Calculated properties

[HSE06 ΔSCF on r2SCAN+rVV10 geometries] hydroxylated anatase TiO2(001), with 4.7 terminal OH per nm², surface Ti atom (bonded to 6 O; 1.5 Å below the adsorbate-free surface's top heavy atom) beside reacted MoF6 (split into F5MoO (with O from the slab, on Ti) and F (on Ti)), coverage 0.78 per nm² (remark: its lab check passed, but had no case like this; the real surface's full reconstruction is left out; other products may be lower; less sure for a transition metal in a compound): core-level Ti 2p3/2 binding-energy shift (relative to the substrate's own line) = 0.03 eV
[PBEsol ΔSCF on r2SCAN+rVV10 geometries] uncovered (111) face of rhodium, Ti atom (in Cl3Ti; bonded to 3 Cl, and to 3 Rh of the surface) of the adsorbed product of the step TiCl4 → TiCl3* + Cl*, surface concentration Γ = 1.01 nm⁻² (remark: not checked against measurements; the product may have lower forms; less sure for a transition metal in a compound): core-level Ti 2p3/2 binding-energy shift (relative to Ti bonded to 4 Cl in gaseous TiCl4, after adding the adsorbate-free surface's work function) = -4.31 eV
[HSE06 ΔSCF on r2SCAN+rVV10 geometries] gaseous titanium tetrafluoride (TiF4), Ti atom (bonded to 4 F), isolated, in vacuum (remark: less sure for a transition metal in a compound): core-level Ti 2p3/2 binding-energy shift (relative to Ti bonded to 4 Cl in gaseous TiCl4) = 2.68 eV
[PBEsol ΔSCF on r2SCAN+rVV10 geometries] bare TiN (100) substrate, surface Ti atom (bonded to 5 N and H; 0.1 Å below the adsorbate-free surface's top heavy atom) beside intact adsorbed SiHMe3, surface concentration Γ = 0.86 nm⁻² (remark: its lab check passed, but had no case like this): core-level Ti 2p3/2 binding-energy shift (relative to the substrate's own line) = 0.03 eV
[PBEsol ΔSCF on r2SCAN+rVV10 geometries] bare (001) surface of C54-TiSi₂, surface Ti atom (bonded to 8 Si, and to O of the adsorbate; level with the adsorbate-free surface's top heavy atom; one of 2 alike) beside intact adsorbed hexafluoroacetylacetone (enol), surface concentration Γ = 0.64 nm⁻² (remark: its lab check passed, but had no case like this; the thin slab distorts; the surface is metastable, as it has a lower form): core-level Ti 2p3/2 binding-energy shift (relative to the substrate's own line) = 0.58 eV
[RPBE ΔSCF on r2SCAN+rVV10 geometries] uncovered (110) face of molybdenum, Ti atom (in C6H18N3Ti; bonded to 3 N, and to 2 Mo of the surface) of the adsorbed product of the step Ti(NMe2)4 → Ti(NMe2)3* + NMe2*, surface concentration Γ = 0.89 nm⁻² (remark: not checked against measurements; the product may have lower forms; less sure for a transition metal in a compound): core-level Ti 2p3/2 binding-energy shift (relative to Ti bonded to 4 N in gaseous Ti(NMe2)4, after adding the adsorbate-free surface's work function) = -1.56 eV
[RPBE ΔSCF on r2SCAN+rVV10 geometries] Ru(0001), with a quarter layer of O in hcp hollows (2×2), Ti atom (bonded to 4 Cl, and to O and Ru of the surface) of intact adsorbed TiCl4, coverage 0.99 per nm² (remark: not checked against measurements; partly dissociated, with a bond stretched by over 18%; at best metastable, as a reacted form is lower; a bond of the surface opens; less sure for a transition metal in a compound): core-level Ti 2p3/2 binding-energy shift (relative to Ti bonded to 4 Cl in gaseous TiCl4, after adding the adsorbate-free surface's work function) = -4.24 eV
[PBEsol ΔSCF on r2SCAN+rVV10 geometries] Si(100)-(2×1) with the dangling bond of every dimer atom saturated by one H, Ti atom (in C6H18N3Ti; bonded to 3 N, and to Si of the surface) of the adsorbed product of the step Si-H* + Ti(NMe2)4 → Si-Ti(NMe2)3* + HNMe2, surface concentration Γ = 0.85 nm⁻² (remark: not checked against measurements; the product may have lower forms; less sure for a transition metal in a compound): core-level Ti 2p3/2 binding-energy shift (relative to Ti bonded to 4 N in gaseous Ti(NMe2)4) = -0.27 eV
[PBEsol ΔSCF on r2SCAN+rVV10 geometries] bare TiC (100) substrate, surface Ti atom (bonded to 6 C; 2.2 Å below the surface's top heavy atom; one of 13 alike) (remark: its lab check passed, but had no case like this): core-level Ti 2p3/2 binding-energy shift (relative to the substrate's own line) = 0.02 eV
[HSE06 ΔSCF on r2SCAN+rVV10 geometries] α-Al₂O₃ (0001) (hydroxylated, bridging OH: 15.3 nm⁻²), Ti atom (bonded to 4 I, and to 3 O of the surface) of intact adsorbed TiI4, surface concentration Γ = 0.73 nm⁻² (remark: not checked against measurements; less sure, as electrons probably drifted into a level that the hole pulls down; less sure for a transition metal in a compound): core-level Ti 2p3/2 binding-energy shift (relative to Ti bonded to 4 I in gaseous titanium tetraiodide) = -1.81 eV
[HSE06 ΔSCF on r2SCAN+rVV10 geometries] gaseous (cyclopentadienyl)tris(dimethylamido)titanium (TiCp(NMe2)3), Ti atom (bonded to 3 N and 5 C), isolated, in vacuum (remark: less sure for a transition metal in a compound): core-level Ti 2p3/2 binding-energy shift (relative to Ti bonded to 4 Cl in gaseous TiCl4) = -4.30 eV
[r2SCAN ΔSCF on r2SCAN+rVV10 geometries] β-Si3N4(0001) with 6.0 NH2 and 6.0 NH per nm², Ti atom (bonded to 4 I, and to N of the surface) of intact adsorbed TiI4, coverage 0.67 per nm² (remark: not checked against measurements; a bond of the surface opens; less sure, as electrons probably drifted into a level that the hole pulls down; less sure for a transition metal in a compound): core-level Ti 2p3/2 binding-energy shift (relative to Ti bonded to 4 I in gaseous titanium tetraiodide) = -3.04 eV, final-state (screening) part of the Ti 2p3/2 shift (relative to Ti bonded to 4 I in gaseous titanium tetraiodide) = -1.12 eV